RPBE run on Re diffusion along the coincidence interface of Mo(001) with TiN(001), matched at 8:9 surface cells, rotated by 45°, TiN strained by -0.7% and -0.7% (remark: the same calculation in r2SCAN missed its lab check; an idealized interface) finished: energy of the substitutional Re above the most stable state of Re there = 0.00 eV, energy of the pair of substitutional Re and a vacancy on Mo sites above the most stable state of Re there = 0.70 eV, energy of the Re interstitial or interstitialcy above the most stable state of Re there = 1.83 eV